r2SCAN predicts that ordered Mg$_{0.5}$Zn$_{0.5}$O (space group C2/m) (at 5 GPa) has an a of 9.859 angstrom, a lattice constant b of 2.972 angstrom, a cell parameter along the c axis of 5.139 angstrom, a density of 5.451 g/cc, an avg. NN distance r$_{NN}$ of 2.089 angstrom and a smallest first-neighbour distance of zinc of 2.109 angstrom. r2SCAN+D3(BJ) gives Bi1 I6 Rh1 (space group C2) (-0.75% uniaxial strain parallel to [100]) an a of 7.253 angstrom, a lattice constant b of 12.69 angstrom, a cell parameter along the c axis of 7.121 angstrom, a density of 5.762 g/cc, an avg. NN distance r$_{NN}$ of 2.743 angstrom and a smallest first-neighbour distance of iodine of 2.691 angstrom. r2SCAN predicts that FeCuAl (space group P4/nmm) has an a of 2.967 angstrom, a cell parameter along the c axis of 8.394 angstrom, a density of 6.580 g/cc and an avg. NN distance r$_{NN}$ of 2.494 angstrom. r2SCAN predicts that Cd2 Hg2 Mg1 Te5 (space group I-4m2) has an a of 4.641 angstrom, a cell parameter along the c axis of 32.55 angstrom, a density of 6.102 g/cc and an avg. NN distance r$_{NN}$ of 2.828 angstrom.